Simulation summary

ZrO₂:La (monoclinic P21/c, La = 6.25% of cations, compensating V_O = 1.56% of O sites, adjacent cation planes ⊥ polar-phase b filled sequentially with La), fully relaxed Zr₃₀La₂O₆₃ supercell / HSE06 (remark: not checked against measurements) / shortest edge of the pseudocubic cell 5.179 Å / middle edge of the pseudocubic cell 5.232 Å / longest edge of the pseudocubic cell 5.342 Å
(Nb, N)-codoped Hf₀.₅Zr₀.₅O₂ in the antipolar Pbca structure (6.25% cation and 3.12% anion substitution, respectively), stress-free, Hf₁₅Zr₁₅Nb₂O₆₂N₂ SQS supercell, one configuration / r2SCAN (remark: not checked against measurements) / shortest edge of the pseudocubic cell 5.018 Å / middle edge of the pseudocubic cell 5.077 Å / longest edge of the pseudocubic cell 5.242 Å
antipolar orthorhombic (Pbca) Hf0.5Zr0.5O2 with Nb on 12.5% of the cation sites and compensating vacancies on 3.12% of the cation sites, stress-free, one quasi-random Zr14Hf13Nb4O64 cell / r²SCAN+rVV10 (remark: not checked against measurements) / shortest edge of the pseudocubic cell 4.985 Å / middle edge of the pseudocubic cell 5.054 Å / longest edge of the pseudocubic cell 5.231 Å
vacancy-compensated B-doped ZrO₂ in the antipolar Pbca structure, 12.5% B on cation sites, 3.12% V_O on O sites, stress-free, Zr₂₈B₄O₆₂ SQS supercell, one configuration / LDA (remark: not checked against measurements) / shortest edge of the pseudocubic cell 4.991 Å / middle edge of the pseudocubic cell 5.060 Å / longest edge of the pseudocubic cell 5.170 Å
monoclinic (P21/c) ZrO2 with Sr on 3.12% of the cation sites and compensating vacancies on 1.56% of the O sites, clamped to the polar phase's (111) plane at +1% biaxial strain, in its own lowest orientation, one quasi-random Zr31SrO63 cell / LDA (remark: not checked against measurements) / shortest edge of the pseudocubic cell 4.914 Å / middle edge of the pseudocubic cell 5.060 Å / longest edge of the pseudocubic cell 5.283 Å
HfO₂ with the monoclinic P21/c structure, La acceptors on 6.25% of the cation sublattice, O-site vacancies (1.56%) providing charge compensation, film constrained in plane to the (001) net of the polar phase, biaxially strained by -2%, own lowest-energy orientation, alloy modeled by one Hf₃₀La₂O₆₃ SQS / PBEsol (remark: not checked against measurements) / shortest edge of the pseudocubic cell 4.943 Å / middle edge of the pseudocubic cell 5.154 Å / longest edge of the pseudocubic cell 5.359 Å
antipolar orthorhombic (Pbca) HfO2 with Y on 6.25% of the cation sites and compensating vacancies on 1.56% of the O sites, stress-free, one quasi-random Hf30Y2O63 cell / PBEsol / shortest edge of the pseudocubic cell 5.023 Å / middle edge of the pseudocubic cell 5.066 Å / longest edge of the pseudocubic cell 5.231 Å
monoclinic (P21/c) ZrO2 with Pr on 6.25% of the cation sites and compensating vacancies on 1.56% of the O sites, stress-free, one quasi-random Zr30Pr2O63 cell / HSE06 (remark: not checked against measurements) / shortest edge of the pseudocubic cell 5.176 Å / middle edge of the pseudocubic cell 5.234 Å / longest edge of the pseudocubic cell 5.345 Å
P42/nmc-phase HfO₂ whose cation sites are 12.5% La and whose anion sites are 6.25% F, stress-free, Hf₂₈La₄O₆₀F₄ SQS supercell, one configuration / PBEsol (remark: not checked against measurements; the tetragonal cell is distorted, and is tetragonal only on average) / shortest edge of the pseudocubic cell 5.162 Å / middle edge of the pseudocubic cell 5.172 Å / longest edge of the pseudocubic cell 5.185 Å
t-phase ZrO₂ (P42/nmc) with 6.25% Fe (cation-site basis) and 1.56% compensating O vacancies (O-site basis), stress-free, Zr₃₀Fe₂O₆₃ SQS supercell, one configuration / LDA (remark: not checked against measurements) / shortest edge of the pseudocubic cell 5.026 Å / middle edge of the pseudocubic cell 5.030 Å / longest edge of the pseudocubic cell 5.095 Å
P21/c monoclinic phase of ZrO₂ with Sc dopants on 3.12% of cation sites and Ta co-dopants on 3.12%, stress-free, Zr₃₀ScTaO₆₄ SQS supercell, one configuration / HSE06 (remark: not checked against measurements) / shortest edge of the pseudocubic cell 5.143 Å / middle edge of the pseudocubic cell 5.189 Å / longest edge of the pseudocubic cell 5.318 Å
In+Ta co-substituted HfO₂ with the tetragonal P42/nmc structure (cation-site fractions: 6.25% In, 6.25% Ta), stress-free, Hf₂₈In₂Ta₂O₆₄ SQS supercell, one configuration / PBEsol (remark: not checked against measurements) / shortest edge of the pseudocubic cell 5.056 Å / middle edge of the pseudocubic cell 5.057 Å / longest edge of the pseudocubic cell 5.194 Å